First-principles data

1. TiTa2Nb3 (P4/mmm), +1.5% axial strain in the [110] direction: DFT (r2SCAN) mean ε_trans -0.602 %
2. Hf6CNO (P312), -3% axial strain in the [1-100] direction: DFT (r2SCAN) mean ε_trans 0.812 %
3. LiSr2AgO4 (P4/mmm), -1.5% uniaxial strain along [001]: hybrid DFT (HSE06) mean ε_trans 0.163 %
4. magnesium germanium nitride (R-3m), -0.5% axial strain in the [11-20] direction: DFT-PBEsol mean ε_trans 0.095 %
5. YSc2InN (P4/mmm), -0.75% axial strain in the [110] direction: DFT (r2SCAN) mean ε_trans 0.114 %
6. Mg2In2O5 (R3m), -1.5% axial strain in the [0001] direction: DFT (r2SCAN) mean ε_trans 0.353 %
7. V2Pt3Zn (P4/mmm), -1.5% axial strain in the [001] direction: DFT (r2SCAN) mean ε_trans 0.446 %
8. Zn2STe (P-4m2), -0.8% axial strain in the [001] direction: DFT (r2SCAN) mean ε_trans 0.257 %